Task: estimate the HSE06 result for a near-interface Ga dangling bond (three N neighbours) with an extra S, Si3N4 on polar-face GaN (0.6 Å inside GaN from interface 1, Si3N4/GaN on the (0001) Ga face) (remark: one site in one model; shallow levels aren't counted; a lower structure may be missing; the passivant also bonds to other atoms; its rebonding leaves an atom further out short of a bond).
Answer: stable charge with the Fermi level at the VBM of GaN 3 e and stable charge with the Fermi level at the CBM of GaN -1 e

Task: estimate the TASK result for vacant O site near the boundary between HfO2 and GaN(0001) (1.5 Å deep in a-HfO2 on N-face GaN (000-1), interface 2, 3 Hf neighbours) (remark: one site in one model; shallow levels aren't counted; the defect moves or rebonds away from this site).
Answer: stable charge with the Fermi level at the VBM of GaN 1 e and stable charge with the Fermi level at the CBM of GaN 0.00 e

Task: estimate the TASK result for nitrogen on the oxygen site near the Al2O3/GaN(0001) interface (1.1 Å deep in a-Al2O3 on N-face GaN (000-1), interface 2, 3 Al neighbours) (remark: one site in one model; shallow levels aren't counted).
Answer: stable charge with the Fermi level at the VBM of GaN 0.00 e and stable charge with the Fermi level at the CBM of GaN -1 e

Q: What does HSE06 give for V_O near the SiO2/GaN interface on the polar faces of GaN (amorphous SiO2 on GaN(0001) (Ga face), interface no. 1, 1.2 Å from the interface into the SiO2) (remark: one site in one model; shallow levels aren't counted)?
A: The stable charge with the Fermi level at the VBM of GaN is 2 e and the stable charge with the Fermi level at the CBM of GaN is 0.00 e.

Task: estimate the HSE06 result for Mg_Ga point defect near the interface of a coherent Al0.25Ga0.75N epilayer on GaN(0001) (4.0 Å into the Al0.25Ga0.75N from interface 1, the Ga face, (0001), of GaN against Al0.25Ga0.75N) (remark: one site in one model; shallow levels aren't counted).
Answer: stable charge with the Fermi level at the VBM of GaN 0.00 e and stable charge with the Fermi level at the CBM of GaN -1 e

Q: What does HSE06 give for interstitial hydrogen close to the interface between pseudomorphic Al0.5Ga0.5N and GaN(0001) (2.4 Å into the Al0.5Ga0.5N from interface 1, the Ga face, (0001), of GaN against Al0.5Ga0.5N, bonded to 1 N at charge +1, bonded to 1 Al + 2 Ga at charge -1) (remark: one site in one model; shallow levels aren't counted)?
A: The stable charge with the Fermi level at the VBM of GaN is 1 e and the stable charge with the Fermi level at the CBM of GaN is -1 e.

Task: estimate the HSE06 result for an O vacancy with 2 H atoms added near the interface between Al2SiO5 and GaN(0001) (amorphous Al2SiO5 on GaN(0001) (Ga face), interface no. 1, 0.8 Å from the interface into the Al2SiO5) (remark: one site in one model; shallow levels aren't counted; the passivant doesn't stay bonded at the defect; its depth differs with its charge).
Answer: stable charge with the Fermi level at the VBM of GaN 4 e and stable charge with the Fermi level at the CBM of GaN 2 e